| formula | space group | case | theory | remark | surface energy [J m⁻²] |
|---|---|---|---|---|---|
| tetragonal Ti₂CO | No. 141 | (110)-oriented surface, 7.5 Å thick film | PBEsol | - | 2.92 |
| tetragonal Pd₇GaAs₂ | No. 139 | (100)-oriented surface, 5.9 Å thick film | WC | doubtful: it includes the strain energy of another functional's geometry | 1.37 |